As2Te3 (C2/m), sheet, 2 layers by PBE+D3(BJ) => mean NN distance 2.740 Å, distance between the outermost atomic planes 13.25 Å, average layer-to-layer distance 7.052 Å
Hf2TiN3(001) surface (I4/mmm, No. 139), t_film = 20.2 Å by DFT (PBE) => mean NN distance 2.179 Å, separation of the film's two opposite outermost atomic planes 18.05 Å, shortest interatomic distance 2.074 Å
AlInGa4P4As2 (Cm), (010) surface, 11.9 Å film by DFT (PBEsol) => mean NN distance 2.376 Å, separation of the film's two opposite outermost atomic planes 10.67 Å, shortest interatomic distance 2.334 Å
NiAs2 (C2/c), (001) surface, 5.2 Å film by DFT (PBEsol) => mean NN distance 2.340 Å, separation of the film's two opposite outermost atomic planes 4.155 Å, shortest interatomic distance 2.263 Å
CeSi (cerium monosilicide) (Pnma, No. 62), (001) facet, t_film = 5.9 Å by DFT (PBE) => mean NN distance 2.690 Å, separation of the film's two opposite outermost atomic planes 4.201 Å, shortest interatomic distance 2.444 Å
HfTiO4 (hafnium titanate) (Pc, No. 7), (010) facet, t_film = 5.0 Å by DFT (PBE) => mean NN distance 1.917 Å, separation of the film's two opposite outermost atomic planes 4.206 Å, shortest interatomic distance 1.830 Å
Ta2O5 (ditantalum pentoxide), (010) surface slab, roughly 13 Å in thickness, outermost O sites occupied by S by DFT (PBEsol) => mean NN distance 2.026 Å, distance between the outermost atomic planes 12.94 Å, nearest-neighbour distance from a substitution site to the rest of the slab 2.232 Å
AlGa5N6 (P31m), (10-10) surface, 9.6 Å film by DFT (PBE) => mean NN distance 1.901 Å, separation of the film's two opposite outermost atomic planes 8.084 Å, shortest interatomic distance 1.848 Å
Li3Sb (trilithium antimonide) (Pm-3m, No. 221), (111) facet, t_film = 4.7 Å by DFT-LDA => mean NN distance 2.781 Å, separation of the film's two opposite outermost atomic planes 2.315 Å, shortest interatomic distance 2.773 Å
wurtzite mercury(II) telluride(10-10) surface (P6_3mc, No. 186), t_film = 12.0 Å by DFT (PBEsol) => mean NN distance 2.773 Å, separation of the film's two opposite outermost atomic planes 9.796 Å, shortest interatomic distance 2.711 Å
cubic zirconium(III) nitride(110) surface, t_film = 6.5 Å by DFT (PBE) => mean NN distance 2.179 Å, separation of the film's two opposite outermost atomic planes 4.692 Å, shortest interatomic distance 2.161 Å
Cd3HgZnTe5(010) surface (Cm, No. 8), t_film = 4.5 Å by DFT (PBEsol) => mean NN distance 2.673 Å, separation of the film's two opposite outermost atomic planes 2.971 Å, shortest interatomic distance 2.552 Å